We ran DFT-PBEsol on Y3GeN3O2 [Fmm2] (+1.5% biaxial strain in the (001) plane) and found that its mh* (harmonic average over directions) is 0.969 m0, its E_strained − E_unstrained is 5.288 meV/atom and its direction-averaged in-plane stress σip (positive for tension) is 4.658 GPa.
When GeSi2 [I-4m2] (-1% biaxial strain in the (001) plane) is calculated with SCAN, the calculated band-gap energy is 0.66 eV.
We ran DFT-PBE on Sn2SSe [R-3m] and found that its mass per unit volume is 5.507 g/cc, its mean nearest-neighbour distance is 2.953 angstrom, its lattice constant a is 4.206 angstrom, its c lattice constant is 20.57 angstrom and its mean distance d_avg of the 6 nearest atoms from the Sn site is 2.973 angstrom.
We ran DFT-PBE on HfRuSi [F-43m] (remark: doubtful: it includes the strain energy of another functional's geometry) and found that its formation energy is -0.38 eV atom⁻¹.